Simulation summary

Q: What does DFT-LDA give for a (1 0 0)-oriented surface of RbO2F2 (space group #12) (d_slab = 6.7 Å) (remark: doubtful: it includes the strain energy of another functional's geometry)?
A: The surface energy is 0.04 J/m2.

Q: What does HISS give for a neutral Nb-on-Pd antisite in NbFe4Pd (space group #216) (24-atom simulation cell)?
A: The density of states within about 0.4 eV of the Fermi level is 0.499 states/eV per atom, the spin polarisation near the Fermi level is -16.45 %, the net spin moment of the cell is 37.44 μB and the largest spin moment on one atom is 3.067 μB.

Task: estimate the r2SCAN meta-GGA result for the (10-10) surface of rhombohedral BaBiO3 (space group R-3) (5.3 Å film).
Answer: mean distance to the nearest neighbour 2.181 Å, distance between the film's outermost nuclei 4.281 Å and shortest distance between two atoms 2.003 Å

Task: estimate the r2SCAN meta-GGA result for Pd substituting for Si in C40 CrSi2 (space group P6222) (1 in 18).
Answer: substitution energy 1.56 eV